Sn3Si6C (Imm2, #44) | TASK | DOS within ~0.2 eV of EF 0.120 states/eV per atom
Ta5Mn4Co (P4/mmm) | WC | DOS within ~0.2 eV of EF 0.394 states/eV per atom | spin polarisation near the Fermi level 19.27 % | highest spin moment of any atom 1.240 Bohr magnetons